Computed values

initially bare GaAs(110) surface at HBr coverage of 8.9 nm⁻², 1.35 nm² cell
functional: r2SCAN+rVV10
remark: a rebuilt layer, which a real surface needn't reach; from a provisional projection
avg. ICOHP (As–Ga back bonds, intact), before modification, surface As binding 1 added H: -5.08 eV
post-modification mean ICOHP of surviving back bonds to Ga at surface As bonded to 1 added H: -5.03 eV

slab of GaN(0001) passivated with OH on ¾ of its uppermost Ga atoms and H$_2$O on the remaining ¼, at an added HF coverage of 5.7 per nm², 1.05 nm² cell
functional: r2SCAN+rVV10
remark: a rebuilt layer, which a real surface needn't reach; from a provisional projection; the polar slab has an unscreened field; the starting surface has a lower form
ICOHP before modification, averaged over the intact back bonds between Ga and lifted surface N bound to 3 added H: -5.64 eV
mean post-modification ICOHP of the unbroken back bonds to gallium for a lifted surface nitrogen atom bonded to 3 of the added hydrogen atoms: -4.18 eV